DFT results

At the PBE0@PBE level, a sheet of GeSnSe4 (+1.6% biaxial strain in its plane) shows a theoretical energy band gap of 1.59 eV.